DFT results

1. Ta$_2$AlC in P6$_3$/mmc, interstitial F (F$_{i}$), most stable site, F next to 3 Al and 2 Ta: r2SCAN energy quantum of the softest of the three localised fluorine vibrations with the host held fixed 22 meV, F vibrational energy ħω (middle of three modes, frozen host lattice) 22 meV, highest of the three localised-mode energies of fluorine (frozen host) 44 meV